Computed values

crystal  space group  system  theory  remark  result
aqueous conversion of [Cu(H2P2O7)(H2O)2]⁻ (distorted T-shaped, singlet, ligand bound by 1 phosphoryl O, protonated at phosphoryl O ×2) to [Cu(H2P2O7)(H2O)3]⁻ (tetrahedral, singlet, ligand bound by 1 phosphoryl O, protonated at phosphoryl O ×2)  -  balanced by liquid water; ligand, in any protonation state: pyrophosphate  ωB97M-V/SMD//B3LYP-D4 with no outer waters  not checked against measurements  standard Gibbs energy change (ΔG°, 25 °C) 9.8 kJ mol⁻¹
CH$_{3}$O on Ir(211) with 1.6 hfac nm⁻² preadsorbed  -  1.82 nm² cell, hfac: hexafluoroacetylacetonate  optB88-vdW//rev-vdW-DF2  the same calculation in rev-vdW-DF2 missed its lab check on clean surfaces  formation energy E$_{f}$ with respect to gaseous CH$_{4}$, H$_{2}$O and H$_{2}$ 0.03 eV
reaction Rh(C2H4)2(Cp)* → Rh(cyclo[CCHCHCHCH])(C2H4)2* + H* on Rh(211) precovered with 7.9 O per nm²  -  A = 1.78 nm²  harmonic transition-state theory on RPBE//rev-vdW-DF2  the layer rearranges into a higher form than its reference, and a lower one may exist; an adsorbate's ring lies on the surface, and has nearly left its metal; an adsorbed state may be short-lived; the barrier may be too high, as the path starts above the reactants' lowest state; may be too fast, as any rise to the separated fragments isn't counted; the reactant is unbound in this method, so this means little  log10 of the forward rate coefficient in s⁻¹ at 200 °C -1.6; log10 of the forward rate coefficient in s⁻¹ at 300 °C 1.0; log10 of the forward rate coefficient in s⁻¹ at 400 °C 2.8
dried amorphous SiO2, with strained, exposed Si and 1.4 free OH per nm²  -  C atom (bonded to H and 2 C; C-C 1.36 to 1.44 Å; one of 2 alike) of intact adsorbed MgCp2, coverage 0.69 per nm²  HSE06 ΔSCF on r2SCAN+rVV10 geometries  its lab check passed, but had no case like this; one small patch, and a learned potential made the glass; the surface is metastable, as it has a lower form; partly dissociated, with a bond stretched by over 18%; at best metastable, as a reacted form is lower  C 1s core-level binding energy (CLBE, from the surface's pre-adsorption vacuum level, aligned to one measured peak) 290.79 eV
Be+Zr co-substituted GaN in the zinc blende structure (cation site fractions: Be 16.7%, Zr 16.7%)  -  zero pressure, one Ga$_{32}$Be$_{8}$Zr$_{8}$N$_{48}$ SQS  DFT (LDA)  not checked against measurements  unit-cell edge length a 4.453 Å
a-In–Ga–Zn–O with cation ratio In:Ga:Zn = 2:1:2  -  O atom (bonded to 1 In, 1 Ga and 1 Zn; 3.25 Å from the defect) at an O vacancy with one H 2.2 Å away (charge -1; as H on metal; the missing O was bonded to 3 In and 1 Ga; the metals nearest to the vacant site are Ga at 1.6 Å, In at 2.2 Å, In at 2.5 Å, In at 2.5 Å and Ga at 3.4 Å)  HSE06 on r2SCAN geometries  such values missed their lab check; a learned potential made the glass; it may ionize in a larger cell; metals trap two of the electrons, and in HSE06 such forms are almost never as stable as charge +1  ¹⁷O NMR quadrupolar coupling parameter C_Q 5.31 MHz
H⁺ release from [Co(C$_{2}$H$_{7}$NO)(H$_{2}$O)$_{4}$]³⁺ to form [Co(C$_{2}$H$_{6}$NO)(H$_{2}$O)$_{4}$]²⁺ in aqueous solution  -  ligand, in any protonation state: ethanolamine  LC-ωPBE-D3(BJ)/SMD//B3LYP-D4 with no outer waters and a literature proton hydration energy  the same calculation in ωB97M-V/SMD missed its lab check; the method's mean absolute error on like measurements is 4.1 log units  −log K$_{a}$ at 25 °C -3.6
O diffusion along the coincidence interface of Cu(111) with Ru(0001)  -  matched at 13:12 surface cells, rotated by 16.1°, Ru strained by -2.7% and -2.7%  DFT-r2SCAN  this method missed its lab check; an idealized interface  E$_{m}$ of interstitial O along [$\bar{1}$01] 1.05 eV; E$_{m}$ of interstitial O along [1$\bar{2}$1] 1.05 eV
baddeleyite-type hafnium oxide  -  complex formed by an indium substitutional on hafnium and a silicon substitutional on hafnium, charge 0, spin 1/2, about C1 symmetry, nucleus: O with 1 Si at 1.83 Å and 2 Hf at 2.11 Å, 2.48 Å from the atom with the most spin  PBEsol on HSE06 geometries  a lower, rearranged state exists  ¹⁷O isotropic hyperfine coupling constant -2.58 MHz; axial component of the ¹⁷O hyperfine tensor, (A∥ − A$_{iso}$)/2 -4.83 MHz; electric quadrupole interaction constant eQV_zz/h of O-17 -2.55 MHz; Voronoi spin population of the atom 0.029 electrons
a-In–Ga–Zn–O with cation ratio In:Ga:Zn = 1:1:4  -  O atom (bonded to 4 Zn; 3.67 Å from the defect) at an O vacancy (charge +2; the missing O was bonded to 1 Ga and 2 Zn; nearest metals Zn at 2.1 Å, Zn at 2.3 Å, Ga at 2.9 Å, Zn at 3.1 Å and Zn at 3.2 Å)  LAK on r2SCAN geometries  such values missed their lab check; a learned potential made the glass  ¹⁷O NMR quadrupolar coupling parameter C_Q -2.22 MHz
aqueous oxidation of the Si-Si bond of SiH2(NH2)-SiH3 (a cluster model of silicon-rich nitride) by H2O2  -  3 more waters included explicitly, 1 mol dm⁻³ etchant, oxidation proceeds stepwise  ωB97M-V/SMD//B3LYP-D4  this method missed its lab check; no saddle was found, so a constrained structure stands in for it  free energy of the Si–O bond-forming transition state TS1 relative to the isolated reactants at 25 °C 58.3 kJ mol⁻¹
baddeleyite (zirconia)  -  osmium substitutional on zirconium, charge +2, spin 1, about C1 symmetry, nucleus: Zr with 7 O at 2.04 to 2.27 Å, 3.46 Å from the atom with the most spin  DFT-HSE06  not checked against measurements  ⁹¹Zr quadrupole coupling constant C$_{Q}$ -28.2 MHz; quadrupole asymmetry parameter 0.35
a-In–Ga–Zn–O with cation ratio In:Ga:Zn = 3:2:1  -  Ga atom (bonded to 5 O; 3.81 Å from the defect) at interstitial H (charge -1; as H on metal; nearest metals Zn at 1.7 Å, In at 1.8 Å, In at 2.6 Å, In at 3.3 Å and Ga at 3.7 Å)  LAK on r2SCAN geometries  such values missed their lab check; a learned potential made the glass; usually not the lowest form at this charge; the sign means little, as η is near 1  C_Q(⁷¹Ga) -12.5 MHz
alpha-gallium nitride  -  copper substitutional on gallium, neutral defect with 2 unpaired electrons, concentration 1 × 10²⁰ cm⁻³, directionally averaged  r2SCAN + T-matrix and Boltzmann transport  this method missed its lab check; leaves out scattering by the defect's spin or reorientation; rough, as its electronic state depends on the k-points  κ$_{L}$ (300 K, defect mass perturbation only) 236 W/mK; lattice thermal conductivity at 300 K with defect scattering from force-constant changes only 114 W/mK
amorphous Ga-Zn oxide (Ga:Zn = 1:1)  -  Ga atom (bonded to 4 O; 2.88 Å from the defect) at an O vacancy holding one H (charge +1; as H on metal; the missing O was bonded to 1 Ga and 2 Zn; nearest metals Zn at 2.0 Å, Ga at 2.1 Å, Zn at 2.3 Å, Ga at 2.9 Å and Ga at 3.2 Å)  LAK on r2SCAN geometries  such values missed their lab check; a learned potential made the glass  C_Q(⁷¹Ga) 22.5 MHz
W_6 on clean rutile TiO$_{2}$(110)  -  lowest-energy structure found, unreacted with the surface  DFT-PBEsol  the same calculation in r2SCAN+rVV10 missed its lab check; rests on an intact structure that is metastable against reacting with the surface; the program warned about an electronic state; depends on the slab's thickness  energy released per atom when isolated adatoms aggregate into the cluster (positive if exothermic) 2.16 eV; dissociation energy for loss of one atom as an isolated adatom 2.15 eV; energy required to break up into separate 4- and 2-atom clusters on the surface 3.84 eV; energy required to break up into separate 3- and 3-atom clusters on the surface 4.88 eV
AlP  F-43m  in shear on (111) along [-1-12], other stresses relaxed  DFT-PBEsol  -  Cauchy shear stress τ under 21% shear deformation 9.59 GPa; Cauchy shear stress τ under 24.5% shear deformation 11.1 GPa
Mo(110) with one threefold-site O atom per two top-layer Mo atoms (2×1 periodicity)  -  C atom (bonded to 2 H and 2 C; one of 2 alike) of intact adsorbed butanal, 0.89 nm⁻² coverage  PBEsol ΔSCF on r2SCAN+rVV10 geometries  not checked against measurements  core-level C 1s binding-energy shift (relative to C bonded to 2 H and 2 C in gaseous butanal, a mean over 2 such atoms, after adding the adsorbate-free surface's work function) -1.50 eV
a-HfO$_{2}$ on a-SiO$_{2}$  -  O atom (bonded to 3 Hf at 2.01 to 2.07 Å; 2.1 Å from the defect's centre; 3.0 Å into the amorphous HfO2 from the interface) at interstitial H (charge -1; 2.9 Å into the amorphous HfO2 from the interface) in a stack  PBEsol ΔSCF on HSE06 geometries  atoms' shifts narrowly missed their lab check; one small model of the interface; includes a wider rearrangement of the stack  E$_{B}$(O 1s, with defect) − E$_{B}$(O 1s, same atom without defect) -0.35 eV; initial-state component of the O 1s CLS vs. the same atom in the defect-free cell -0.41 eV; final-state (screening) contribution to the O 1s binding energy shift relative to the same atom in the defect-free structure 0.06 eV
diamond-cubic Ge  Fd-3m  Al on Ge's site next to S on Ge's site, in its lowest form at each charge  DFT-r2SCAN  one charge would lose its carrier to a band  ε(0/-1) − E$_{v}$ 0.51 eV; rate of change with pressure of E$_{T}$ − E$_{V}$ for the (0/-1) level -8 meV/GPa; ∂(E$_{CBM}$ − ε(0/-1))/∂P 55 meV/GPa
indium gallium zinc oxide (ZnInGaO$_{4}$)  R3m  platinum substitutional on gallium, ordered structure, charge state -1, off-center Pt, free-carrier scattering neglected, defect concentration 1 × 10²⁰ cm⁻³, directionally averaged  HSE06 (partly with r2SCAN force constants) + T-matrix and Boltzmann transport  the same calculation in r2SCAN missed its lab check on dopants that give free carriers; the defect's scattering is probably a little low; the real, disordered material conducts heat much less well  thermal conductivity (lattice part, 200 K) 27.1 W/mK; thermal conductivity (lattice part, 400 K) 13.2 W/mK; thermal conductivity (lattice part, 600 K) 8.91 W/mK
a-In–Ga–Zn–O with cation ratio In:Ga:Zn = 4:1:1  -  O atom (bonded to 3 In and 1 Ga; 2.47 Å from the defect) at an O vacancy (charge 0; the missing O was bonded to 4 In; nearest metals In at 1.8 Å, In at 2.0 Å, In at 2.4 Å, In at 2.7 Å and In at 3.6 Å)  DFT-r2SCAN  such values missed their lab check; a learned potential made the glass; it may ionize in a larger cell  ¹⁷O NMR quadrupolar coupling parameter C_Q -1.95 MHz; η (EFG) 0.73
surface dissociation step C$_{2}$H$_{6}$* + * → C$_{2}$H$_{5}$* + H* on Al/Ru-terminated RuAl(110)  -  -  rev-vdW-DF2  not checked against measurements  ΔE$_{rxn}$ (species adsorbed separately) -0.21 eV
w-aluminum nitride  -  complex formed by a gallium substitutional on aluminum and a zirconium substitutional on aluminum, charge 0, spin 1/2, about Cs symmetry, nucleus: Al with 4 N at 1.85 to 1.90 Å, 3.21 Å from the atom with the most spin, mean of 2 alike  DFT-HSE06  the isotropic part lacks core polarization  isotropic component of the aluminum-27 hyperfine interaction 19.0 MHz; ²⁷Al anisotropic hyperfine constant b (A∥ = a + 2b) 1.37 MHz